Computed values

MnLaO<sub>3</sub> (space group #74); HSE06; net moment 0.80 μB per atom
MgLaIrGe2 (space group F222), I-4m2 order; PBEsol; volume 19.2 Å³ per atom
Sn<sub>2</sub>Pt<sub>5</sub>Ag<sub>5</sub> (space group #47); r2SCAN; theoretical band gap 0.00 eV
ZnCd<sub>3</sub>MgS<sub>3</sub>Se<sub>2</sub> (space group #1), P1 ordering, 45% unlike pairs; SevenNet-0 (machine-learned potential); energy relative to the Cm order with 37% unlike pairs -10.36 meV/atom
TlKI<sub>2</sub> (space group #166), under 2 GPa pressure; HSE06; mean electron mass 0.38 electron masses
Al<sub>3</sub>CrZn<sub>2</sub>O<sub>8</sub> (space group #166); MS-B86bl; mean electron mass 1.09 electron masses
LiNi<sub>3</sub> (space group #139); PBEsol; net moment 0.35 μB per atom
TlAg<sub>2</sub>KSe<sub>2</sub> (space group #164); PET-OMat-S (machine-learned potential) (remark: without LO-TO splitting); top optical phonon 144 cm⁻¹
delafossite ScCuO<sub>2</sub> (space group #166); r2SCAN; energy of formation -2.60 eV per atom
PbIn<sub>2</sub> (space group #225); r2SCAN; mean Fermi velocity 7.647 10⁵ m/s
ZrPbSe<sub>3</sub> (space group #62); GLLB-SC; theoretical smallest direct gap 1.807 eV
PInO<sub>3</sub> (space group #62); r2SCAN; hole mass (harmonic mean over directions) 2.091 m_e; shear modulus (Hill average) 56.46 GPa; Young's modulus (Hill average) 145.5 GPa; Poisson's ratio (Hill average) 0.288; longitudinal speed of sound in a polycrystal 5.979 km/s